When SiGeO4 in P1 is calculated with DFT-PBEsol (remark: doubtful), the hole mass (harmonic mean over directions) is 5.367 m_e.

When Cd4Se3Te in P-43m, #215 is calculated with DFT-PBEsol, the volume is 29.7 Å³/atom.